Computed values

With r2SCAN+rVV10//rev-vdW-DF2, we obtain for the reaction Ru(C6H6)(chd)* → Ru(cyclo[CCHCHCHCHCH])(chd)* + H* on Ru(10-15) precovered with 1.2 chd per nm² (1.69 nm² cell, chd: 1,3-cyclohexadiene) (remark: the same calculation in rev-vdW-DF2 missed its lab check on clean surfaces' barriers) a saddle-point energy with respect to the gaseous reactant of -3.05 eV and a ΔE_TS relative to the clean surface (gas-phase reference for both) of 1.39 eV.

With r2SCAN+rVV10//rev-vdW-DF2, we obtain for the bond-breaking step CH3CH2I* → C2H5* + iodine adatom on rhodium (111) with a preadsorbed PF3 density of 3.0 nm⁻² (lateral cell area: 1.01 nm²) (remark: the same calculation in rev-vdW-DF2 missed its lab check on clean surfaces' barriers; any barrier to entering the layer is left out; the slab's lower magnetic state isn't used) a saddle-point energy with respect to the gaseous reactant of -1.10 eV.

With optB88-vdW//rev-vdW-DF2, we obtain for the reaction MoH2(EtCp)2* → MoH2(cyclo[C(CH2CH2)CHCHCHCH])(EtCp)* + H* on Mo(110) precovered with 9.1 NH per nm² (lateral cell area: 1.75 nm²) (remark: the same calculation in rev-vdW-DF2 missed its lab check on clean surfaces' barriers; the layer has a lower arrangement that the search missed; the program warned about an electronic state; the layer rearranges into a higher form than its reference, and a lower one may exist) a saddle-point energy with respect to the gaseous reactant of -1.01 eV and a ΔE_TS relative to the clean surface (gas-phase reference for both) of 2.79 eV.

Calculations on the reaction Ir(cod)(Cp)* → Ir(Cp)* + cod* on Ir(211) precovered with 5.5 H per nm² (1.82 nm² cell, cod: 1,5-cyclooctadiene) with RPBE//rev-vdW-DF2 (remark: the barrier may be far too high, as the path may not begin at the reactant's lowest pose; DFT didn't follow the whole path) yield a saddle-point energy with respect to the gaseous reactant of 0.75 eV.